Computed values

Formula & Symmetry & System & Functional & Computed E$_{g}$ [eV] \\
\hline
Pb$_{5}$Se$_{3}$Te$_{2}$(010) surface & Immm & 9.4 Å thick layer & HISS+SOC & 0.36 \\
Y$_{4}$SnC$_{2}$Bi(11$\bar{2}$0) surface & P$\bar{6}$m2 & 9.0 Å thick layer & HISS & 0.00 \\